Within PBEsol on r2SCAN geometries, vacancy-assisted copper migration in TiAl3 (I4/mmm) (Al-site substitutional–vacancy pair, vacancy also on the Al site) (remark: the same calculation in r2SCAN missed its lab check) is found to have an E_a for diffusion at constant c_v of 1.10 eV.
Vacancy-assisted tantalum migration in Al3Sc (Pm-3m) (Al-site substitutional–vacancy pair, vacancy also on the Al site) was studied in r2SCAN meta-GGA (remark: this method missed its lab check; sensitive to the numerical settings), where its E_a for diffusion at constant c_v equals 1.45 eV.
Within PBEsol on r2SCAN geometries, Hf migration by the vacancy mechanism in NiAl (Pm-3m) (on Al's site, paired with a vacancy of Al) (remark: the same calculation in r2SCAN missed its lab check; an upper bound) is found to have an E_a for diffusion at constant c_v of 1.71 eV.